Calculations on C3H9ClN4O7 in P-1 with r2SCAN+rVV10 yield a pressure coefficient of the band gap dE_g/dP of 19.4 meV/GPa, a calculated band-gap deformation potential dE_g/d ln V of -0.33 eV, a calculated rate of change of the minimum vertical gap with the natural logarithm of volume of -0.27 eV and a B of 17.0 GPa.

With r2SCAN, we obtain for CaIrPtGa2 in P4/nmm an Ir–Ga nearest-neighbor distance of 2.45 angstrom, a Pt–Ga nearest-neighbor distance of 2.53 angstrom and a Ca–Ir nearest-neighbor distance of 3.16 angstrom.

With r2SCAN+rVV10, we obtain for C8H8Cl2CoN2S2 in C2/c, No. 15 an electron density-of-states effective mass of 4.9 mₑ, an effective conduction band density of states (300 K) of 2.8e+20 per cm³, a gap to the next-higher conduction band in the same spin channel of 0.00 eV, an energy separation to the opposite-spin conduction band minimum of 0.43 eV, a valence-band hole effective mass of 3.0 mₑ and a valence-band density-of-states effective mass of 4.3 mₑ.

With r2SCAN+rVV10, we obtain for S8O in Pca2_1, No. 29 an average electron effective mass of 1.80 mₑ.

With r2SCAN, we obtain for the Mg-Pd-Al compound Mg2Pd2Al3 in C2/m, No. 12 a ΔHf of -0.6 eV per atom.

Calculations on Na3SnAs3 in Cm with HSE06 yield a calculated band gap with SOC of 0.00 eV.

With r2SCAN, we obtain for the Nb-Rh-Ir compound Nb3Rh2Ir3 in Immm, No. 71 a magnetic moment of 0.0 μB/atom.

With r2SCAN, we obtain for the V-Pd-Pt compound VPd4Pt4 in I4/mmm, No. 139 an abs. cross section per particle volume (small sphere in water, 400–700 nm) of 9.5 μm²/μm³ and an abs. cross section per particle volume (small sphere in water, 700–1350 nm) of 2.0 μm²/μm³.

With r2SCAN, we obtain for Pd2Cu3Zn in C2/m a real dielectric function ε1(633 nm) of -10 and an imaginary dielectric function ε2(633 nm) of 14.

Calculations on InAlCl4 in Pnma with r2SCAN with spin–orbit coupling yield an energy separation of the spin-split valence bands of 0.00 meV, a spin-splitting parameter α of the valence band of 0.00 eV Å, a spin-orbit-induced spin splitting in the conduction band of 0.00 meV and a linear spin-splitting coefficient of the conduction band of 0.00 eV Å.

With r2SCAN, we obtain for Sr2YZn4Si4 (strontium yttrium zinc silicide) in Immm, No. 71 a L* of 72, an a* of 0.00, a CIE b* of -4 and a metric chroma C*ab of 4.

With r2SCAN+rVV10 shifted to the HSE06 gap, we obtain for K5CoO2Te in P4/mmm, No. 123 a long-wavelength index of refraction of 1.84, a clamped-ion dielectric permittivity ε(∞) of 3.38, a refractive index n (λ = 589 nm) of 2.01, a Δn (long-wavelength limit) of 0.068, a birefringence (λ = 589 nm) of 0.235 and a photon energy hν at the 1 per micron onset of direct absorption of 2.23 eV.